{"formula": "Sn4Ca3SrO12", "sg": "No. 6", "case": "neutral O-site vacancy (site 8 of 8), 40-site supercell, all Δμ = 0 relative to the elemental phases", "xc": "r²SCAN", "ΔEf [eV]": 4.82}
{"formula": "Ti4Co7Ge3Si3", "sg": "R3m", "case": "Ni substituting for Co (12-fold site), 1 in 14", "xc": "r²SCAN", "lattice constant a [Å]": 10.62, "lattice constant c [Å]": 6.521, "⟨d⟩ from the doped site to its 12 NNs [Å]": 2.560, "relative change in volume per atom [%]": 0.199}
{"formula": "Pd3Au2Al", "sg": "Cmmm", "case": "(010) surface, 18.6 Å film", "xc": "HSE", "N(E) within ~0.2 eV of EF [states/eV per atom]": 0.232}
{"formula": "PtSn2Se6", "sg": "No. 162", "xc": "rev-vdW-DF2", "volume per atom [Å3/atom]": 25.0}
{"formula": "MoY3C3", "sg": "No. 63", "case": "neutral Y-on-Mo antisite, 28-atom simulation cell", "xc": "DFT-LDA", "N(E) within ~0.4 eV of EF [states/eV per atom]": 0.391}
{"formula": "AlCuIrZr", "sg": "No. 216", "case": "(110) facet, 8.9 Å thick layer", "xc": "MS1", "remark": "doubtful: it includes the strain energy of another functional's geometry", "surface energy σ [J/m^2]": 1.72}
{"formula": "ZnHg2CdTe4", "sg": "No. 115", "case": "Ga substituting for Cd, substitution level 1/4", "xc": "r²SCAN", "lattice constant a [Å]": 4.550, "lattice constant c [Å]": 12.97, "⟨d⟩ from the doped site to its 4 NNs [Å]": 2.709, "relative change in volume per atom [%]": -0.062}
{"formula": "Cu2ZnGeTe4", "sg": "I-42m", "case": "Be substituting for Zn, 1 in 5", "xc": "r²SCAN", "lattice constant a [Å]": 5.994, "lattice constant c [Å]": 11.99, "⟨d⟩ from the doped site to its 4 NNs [Å]": 2.499, "relative change in volume per atom [%]": -1.134}
{"formula": "Cu3TiS4", "sg": "No. 121", "case": "neutral Cu-site vacancy (site 1 of 2), 32-atom simulation cell", "xc": "OFR2", "N(E) within ~0.4 eV of EF [states/eV per atom]": 0.744}
{"formula": "RhNi4Cu4", "sg": "I4/mmm", "case": "(001) surface, 3.5 Å film", "xc": "WC", "remark": "doubtful: it includes the strain energy of another functional's geometry", "surface energy σ [J/m^2]": 2.50}
{"formula": "Co4Zr3Hf3Sc4", "sg": "No. 2", "xc": "PET-OMat-S (machine-learned potential)", "incompressibility [GPa]": 88}
{"formula": "W2Pt3Pd", "sg": "Pmm2", "case": "neutral O interstitial, 36-atom cell", "xc": "r²SCAN", "N(E) within ~0.4 eV of EF [states/eV per atom]": 0.498}
{"formula": "Ru2TaTi3", "sg": "No. 123", "case": "neutral Ti-site vacancy (8-fold site), 24-atom simulation cell", "xc": "r2SCAN+SOC", "N(E) within ~0.4 eV of EF [states/eV per atom]": 0.739}
{"formula": "Y5Bi4S", "sg": "I4/m", "case": "(001) surface, 6.1 Å film", "xc": "r²SCAN", "remark": "doubtful", "N(E) within ~0.2 eV of EF [states/eV per atom]": 0.334}
{"formula": "SnPbSSe", "sg": "No. 166", "case": "(10-10) facet, 6.0 Å thick layer", "xc": "HISS", "electron affinity (EA) [eV]": 4.02}
{"formula": "WNb2ZrN4", "sg": "No. 156", "case": "Ta substituting for Nb (site 1 of 2), substitution level 1/8", "xc": "HSE", "N(E) within ~0.4 eV of EF [states/eV per atom]": 0.248}
{"formula": "Zr3Rh2PdAl3", "sg": "P-62m", "case": "(10-10) surface, 12.3 Å film", "xc": "TASK", "E_vac − EF [eV]": 3.42}
{"formula": "SrLi2AsH", "sg": "No. 63", "case": "neutral Li interstitial, 40-site supercell, all Δμ = 0 relative to the elemental phases", "xc": "DFT-LDA", "remark": "doubtful: it includes the strain energy of another functional's geometry", "ΔEf [eV]": 1.30}
{"formula": "LuAu3", "sg": "Pmmn", "xc": "GGA-PBEsol", "volume per atom [Å3/atom]": 18.5}
{"formula": "PdAsS", "sg": "No. 198", "case": "Te substituting for S, substitution level 1/8", "xc": "MACE-MPA-0 (machine-learned potential)", "ΔE_sub [eV]": 0.38}
{"formula": "CoIr2Mo", "sg": "No. 139", "case": "(100) facet, 7.6 Å thick layer", "xc": "r2SCAN+rVV10", "remark": "doubtful: it includes the strain energy of another functional's geometry", "surface energy σ [J/m^2]": 3.62}
{"formula": "VHf4C5", "sg": "No. 139", "case": "neutral vanadium-on-Hf antisite (site 1 of 2), 50-site supercell, all Δμ = 0 relative to the elemental phases", "xc": "r²SCAN", "ΔEf [eV]": 1.24}
{"formula": "GaAu2Y3Mg3", "sg": "No. 189", "case": "neutral Ga interstitial, 27-atom simulation cell", "xc": "r²SCAN", "largest displacement magnitude among host-lattice atoms [Å]": 0.803}
{"formula": "Co2Pt6Ni", "sg": "Fmmm", "xc": "r2SCAN+rVV10", "remark": "doubtful: it includes the strain energy of another functional's geometry", "E_form [eV atom⁻¹]": -0.14}
{"formula": "Cd2BeSeTe2", "sg": "No. 119", "case": "(100) facet, 10.6 Å thick layer", "xc": "r²SCAN", "ionization potential [eV]": 5.38}
{"formula": "Cu2Ca2AsSb", "sg": "No. 187", "case": "neutral As interstitial, 24-atom simulation cell", "xc": "r2SCAN+SOC", "N(E) within ~0.4 eV of EF [states/eV per atom]": 0.252}
{"formula": "CaLi2I4", "sg": "No. 12", "xc": "r²SCAN", "volume per atom [Å3/atom]": 36.9}
{"formula": "Ga6Ti10N", "sg": "No. 162", "case": "Nb substituting for Ti (site 1 of 3), substitution level 1/20", "xc": "r²SCAN", "lattice constant a [Å]": 7.575, "lattice constant c [Å]": 5.257, "⟨d⟩ from the doped site to its 8 NNs [Å]": 2.682, "relative change in volume per atom [%]": 0.279}
{"formula": "AuNiBaP", "sg": "No. 129", "case": "(101) facet, 7.3 Å thick layer", "xc": "GGA-PBEsol", "remark": "doubtful", "N(E) within ~0.2 eV of EF [states/eV per atom]": 0.687}
{"formula": "Pd2YSi", "sg": "No. 194", "case": "(10-10) facet, 11.0 Å thick layer", "xc": "r²SCAN", "mean NN distance [Å]": 2.588, "film thickness (nucleus to nucleus) [Å]": 9.617, "separation of the closest pair of atoms [Å]": 2.475}
{"formula": "Sc2O2ClBr", "case": "Te substituting for Br in a sheet, 1 in 4", "xc": "GGA-PBEsol", "ΔE_sub [eV]": 3.03}
{"formula": "InAu2", "sg": "No. 36", "case": "(100) facet, 8.8 Å thick layer", "xc": "r2SCAN-L", "remark": "doubtful: it includes the strain energy of another functional's geometry", "surface energy σ [J/m^2]": 0.50}